{"compound": "α-cristobalite SiO2(101) with 4.9 single silanols per nm²", "system": "band of the bend of OH bonded to Si (one mode per cell) at the reacting site after the step O-SiMe3* + InMe3 → O-InMe2* + SiMe4 (earlier: SiMe3(NMe2) binds at O-H and loses NMe2 as HNMe2), 1.6 nm² cell", "method": "rev-vdW-DF2", "remark": "such values missed their lab check in r2SCAN+rVV10; the product may have lower forms", "harmonic wavenumber [cm-1]": 1080}
{"compound": "InGaZnO4 (amorphous, surface OH: 6.9 nm⁻²)", "system": "band of the N-H stretch of hydrogen-bonded NH bonded to C and Si (one mode per cell) at the reacting site before the step O-SiH2(NHtBu)* + H2O → O-SiH2(OH)* + tBuNH2 (earlier: SiH2(NHtBu)2 binds at O-H and loses NHtBu as tBuNH2), 1.2 nm² cell", "method": "PBEsol", "remark": "such values missed their lab check in r2SCAN+rVV10; one small patch, and a learned potential made the glass", "harmonic wavenumber [cm-1]": 3221}
{"compound": "NH2/NH-terminated β-Si3N4(0001) (6.0 NH2 nm⁻², 6.0 NH nm⁻²)", "system": "band of the rock of CH3 bonded to N (the 3rd highest in wavenumber of 3 such; 2 modes per cell) at the reacting site after the step N-H* + Mo(NtBu)2(NMe2)2 → N-Mo(NtBu)2(NMe2)* + HNMe2, 1.5 nm² cell", "method": "rev-vdW-DF2", "remark": "such values missed their lab check in r2SCAN+rVV10; the product may have lower forms", "harmonic wavenumber (intensity-weighted mean) [cm-1]": 1042}
{"compound": "HfO2 (amorphous, surface OH: 6.7 nm⁻²)", "system": "band of the bend of OH bonded to two Hf (mixed with the antisymmetric Hf-O stretch of O bonded to two Hf; the 4th highest in wavenumber of 6 such; 5 modes per cell) at the reacting site before the step O-H* + O-HfCl3* → (O)2HfCl2* + HCl (earlier: HfCl4 binds at O-H and loses Cl as HCl), 1.2 nm² cell", "method": "PBEsol", "remark": "such values missed their lab check in r2SCAN+rVV10; one small patch, and a learned potential made the glass", "harmonic wavenumber (intensity-weighted mean) [cm-1]": 787}
{"compound": "wurtzite gallium nitride", "system": "substitutional Be impurity at the Ga site, charge -1, C3v symmetry, local vibrational mode: the 2nd highest of 2, in a phonon gap", "method": "RPBE at r2SCAN's lattice", "remark": "its lab check passed, but had no case like this", "harmonic wavenumber [cm-1]": 461}
{"compound": "3C-silicon carbide", "space_group": "F-43m, No. 216", "system": "defect pair of C on the Si site and H at an interstitial site, 3C polytype, charge +1, C3v symmetry, local vibrational mode: the 2nd highest of 4, 2-fold degenerate", "method": "PBEsol at r2SCAN's lattice", "remark": "may lie within the host's longitudinal optical band", "harmonic wavenumber (90-site cell, one k-point) [cm-1]": 1009}
{"compound": "clean Ru(0001)", "system": "band of the bend of CH bonded to two C and two Ru (mixed with the skeletal bend at CH bonded to two C and two Ru; bend of CH bonded to two C and Ru; the lower in wavenumber of 2 such; one mode per cell) at the reacting site after the step RuCp2 → Ru(C5H5)* + C5H5*, 1.0 nm² cell", "method": "PBEsol", "remark": "such values missed their lab check in r2SCAN+rVV10; the product may have lower forms", "harmonic wavenumber [cm-1]": 750}
{"compound": "clean Mo(110)", "system": "gain peak (mostly the O-H stretch of OH bonded to three Mo) in the infrared difference spectrum (after less before, reacting groups only, field normal to the surface, 20 cm-1 line width) of the step H2O → OH* + H* (H2O dissociates at a bond to H), 1.1 nm² cell", "method": "r2SCAN+rVV10", "remark": "such values missed their lab check in r2SCAN+rVV10; the product may have lower forms", "harmonic wavenumber [cm-1]": 3746}
{"compound": "H-passivated Si(100)-2×1 surface made up of H–Si–Si–H dimers", "system": "band of the C-C stretch of CH2 bonded to C and Si (mixed with the rock of CH3 bonded to C; C-C stretch of CH3 bonded to C; one mode per cell) at the reacting site after the step Si-H* + Si(nPr)(OMe)3 → Si-Si(nPr)(OMe)2* + MeOH, 1.2 nm² cell", "method": "PBEsol", "remark": "the product may have lower forms", "harmonic wavenumber [cm-1]": 887}
{"compound": "cubic gallium arsenide", "system": "defect pair of a substitutional Be impurity at the Ga site and a substitutional Sn impurity at the Ga site, charge 0, Cs symmetry, local vibrational mode: the highest of 3", "method": "HSE06 at r2SCAN's lattice", "harmonic wavenumber (64-site cell, one k-point) [cm-1]": 494}
{"compound": "surface-hydroxylated α-Al2O3(0001) with bridge-bonded OH at an areal density of 15.3 nm⁻²", "system": "band of the O-C stretch of CH3 bonded to O (2 modes per cell) at the reacting site after the step O-H* + SiPh(OMe)3 → O-SiPh(OMe)2* + MeOH, 1.4 nm² cell", "method": "PBEsol", "remark": "such values missed their lab check in r2SCAN+rVV10; the product may have lower forms", "harmonic wavenumber (intensity-weighted mean) [cm-1]": 1094}